{"formula": "amorphous Ga-Zn mixed oxide with a molar Ga-to-Zn ratio of 1:1", "case": "Ga atom (bonded to 4 O; 3.09 Å from the defect) at an O vacancy holding one H (charge +1; as H on metal; the missing O was bonded to 2 Ga and 1 Zn; nearest metals Zn at 1.9 Å, Ga at 2.0 Å, Ga at 3.1 Å, Zn at 3.3 Å and Zn at 3.5 Å)", "xc": "r²SCAN", "remark": "such values missed their lab check; a learned potential made the glass", "NQCC C_Q for Ga-71 [MHz]": 16.6, "asymmetry ηQ of the quadrupole coupling tensor": 0.67}
{"formula": "amorphous Ga-Zn mixed oxide with a molar Ga-to-Zn ratio of 1:5", "case": "Ga atom (bonded to 4 O; 3.61 Å from the defect) at an O vacancy holding one H (charge +1; as H on metal; the missing O was bonded to 4 Zn; nearest metals Zn at 1.9 Å, Zn at 2.0 Å, Zn at 2.0 Å, Zn at 2.4 Å and Zn at 3.1 Å)", "xc": "LAK on r²SCAN geometries", "remark": "such values missed their lab check; a learned potential made the glass", "NQCC C_Q for Ga-71 [MHz]": -13.2}